When the (101) surface of Zr4PtSi (P4/mcc) (6.2 Å film) is calculated with PBEsol, the calculated band gap E_g is 0.00 eV. We ran HSE06 on a (100) slab of tetragonal Zr₆PdIn intermetallic (I4/mmm, #139) (8.8 Å thick film) and found that its calculated band gap E_g is 0.00 eV.